First-principles data

CaLaBiZrO6 (R3) by SevenNet-0 (machine-learned potential) => E_f -2.82 eV per atom
orthorhombic ordered In0.25Al0.75As0.25Sb0.75 (Pmm2) by r2SCANh => theoretical VBM–CBM gap 1.41 eV